Calculated properties

When GeH4 adsorbed on amorphous Si2N2O with 1.7 NH2, 3.4 OH and 3.4 NH per nm² (1.18 nm² cell) is calculated with r²SCAN+rVV10 (remark: one patch of a glass that a learned potential made; the slab has a lower form), the change in the cell's dipole moment on adsorption (positive if its positive end points outward) is -0.01 e Å, the zero-point correction to the adsorption energy is 0.04 eV and the harmonic entropy of adsorption (250 °C, 1 bar) is -115 J/(mol K).
When acetylacetone (enol) adsorbed on amorphous WO3 with 4.1 OH per nm² (a model of tungsten's native oxide) (1.46 nm² cell) is calculated with r²SCAN+rVV10 (remark: one patch of a glass that a learned potential made), the change in the cell's dipole moment on adsorption (positive if its positive end points outward) is 0.56 e Å, the zero-point correction to the adsorption energy is 0.09 eV and the harmonic entropy of adsorption (250 °C, 1 bar) is -202 J/(mol K).
We ran r²SCAN+rVV10 on RuO4 adsorbed on Mo(110)-(2×1)-O (0.5 ML, threefold hollow sites) (1.12 nm² periodic slab model) (remark: includes a rearrangement of the surface; the adsorbed molecule has a nearly broken bond) and found that its change in the cell's dipole moment on adsorption (positive if its positive end points outward) is -0.16 e Å, its change in work function on adsorption is 0.25 eV, its zero-point correction to the adsorption energy is 0.01 eV and its harmonic entropy of adsorption (250 °C, 1 bar) is -184 J/(mol K).
When bis(acetylacetonato)dioxomolybdenum adsorbed on a-Si₃N₄ with an areal density of 4.3 per nm² for NH₂ and 4.3 per nm² for NH (2.33 nm² periodic slab model) is calculated with r²SCAN+rVV10 (remark: one patch of a glass that a learned potential made; the slab has a lower form), the change in the cell's dipole moment on adsorption (positive if its positive end points outward) is 0.54 e Å, the zero-point correction to the adsorption energy is 0.04 eV and the harmonic entropy of adsorption (250 °C, 1 bar) is -222 J/(mol K).
When bis(cyclopentadienyl)dimethylhafnium adsorbed on SiOCH, modeled as methylated amorphous SiO₂ with 2.8 Si-CH₃ and 1.4 OH per nm² (1.45 nm² periodic slab model) is calculated with r²SCAN+rVV10 (remark: one patch of a glass that a learned potential made; the slab may have a lower form), the change in the cell's dipole moment on adsorption (positive if its positive end points outward) is -0.09 e Å, the zero-point correction to the adsorption energy is 0.04 eV and the harmonic entropy of adsorption (250 °C, 1 bar) is -193 J/(mol K).
We ran r²SCAN+rVV10 on H2O adsorbed on a full inhibitor layer of acetic acid (bound by AcOH + OH* → C2H3O2* + H2O; 5.6 per nm²) on Cu₂O(100) with bridging OH at an areal density of 5.6/nm², standing in for copper's native oxide (1.43 nm² periodic slab model) (remark: the reference surface relaxed to a lower form) and found that its change in the cell's dipole moment on adsorption (positive if its positive end points outward) is -0.01 e Å, its zero-point correction to the adsorption energy is 0.11 eV and its harmonic entropy of adsorption (250 °C, 1 bar) is -155 J/(mol K).
We ran r²SCAN+rVV10 on 2,2,6,6-tetramethyl-3,5-heptanedione (enol) adsorbed on bare TiN(100) (1.78 nm² cell) and found that its change in the cell's dipole moment on adsorption (positive if its positive end points outward) is -0.19 e Å, its change in work function on adsorption is 0.17 eV, its zero-point correction to the adsorption energy is -0.04 eV and its harmonic entropy of adsorption (250 °C, 1 bar) is -224 J/(mol K).
When aniline adsorbed on fluorine-functionalized amorphous Al₂O₃ at a coverage of 7.2 F/nm² (1.11 nm² periodic slab model) is calculated with r²SCAN+rVV10 (remark: includes a rearrangement of the surface; one patch of a glass that a learned potential made; the slab has a lower form), the change in the cell's dipole moment on adsorption (positive if its positive end points outward) is 0.45 e Å, the zero-point correction to the adsorption energy is 0.10 eV and the harmonic entropy of adsorption (250 °C, 1 bar) is -193 J/(mol K).
When 1-hexene adsorbed on bare Ru(0001) (1.01 nm² cell) is calculated with r²SCAN+rVV10, the change in the cell's dipole moment on adsorption (positive if its positive end points outward) is 0.59 e Å, the change in work function on adsorption is -1.08 eV, the zero-point correction to the adsorption energy is -0.10 eV and the harmonic entropy of adsorption (250 °C, 1 bar) is -213 J/(mol K).
When bis(ethylbenzene)molybdenum adsorbed on Si(100)-(2×1) with two H per dimer, one on each dimer atom (1.18 nm² periodic slab model) is calculated with r²SCAN+rVV10 (remark: an electron probably moves on adsorption; crowded by its periodic images), the change in the cell's dipole moment on adsorption (positive if its positive end points outward) is 0.33 e Å, the zero-point correction to the adsorption energy is 0.01 eV and the harmonic entropy of adsorption (250 °C, 1 bar) is -188 J/(mol K).
We ran r²SCAN+rVV10 on MoO2Cl2 adsorbed on hydroxylated m-ZrO₂(1̄11) with 4.5 × 10¹⁴ bridging OH/cm² (1.33 nm² periodic slab model) (remark: includes a rearrangement of the surface) and found that its change in the cell's dipole moment on adsorption (positive if its positive end points outward) is -0.50 e Å, its zero-point correction to the adsorption energy is 0.02 eV and its harmonic entropy of adsorption (250 °C, 1 bar) is -192 J/(mol K).
When imidazole adsorbed on clean (111) surface of copper (0.88 nm² periodic slab model) is calculated with r²SCAN+rVV10, the change in the cell's dipole moment on adsorption (positive if its positive end points outward) is 1.04 e Å, the change in work function on adsorption is -2.14 eV, the zero-point correction to the adsorption energy is 0.04 eV and the harmonic entropy of adsorption (250 °C, 1 bar) is -159 J/(mol K).